Calculated properties

According to TPSS, cubic Ta2WRu [F-43m] has a density of electronic states g(E) within roughly 0.2 eV on either side of the Fermi level of 0.655 states/eV per atom and a ⟨v_F⟩ of 3.353 10⁵ m/s.
According to BEEF-vdW, cubic FeCoAl2 [Fm-3m] has a density of electronic states g(E) within roughly 0.2 eV on either side of the Fermi level of 0.900 states/eV per atom and a ⟨v_F⟩ of 2.964 10⁵ m/s.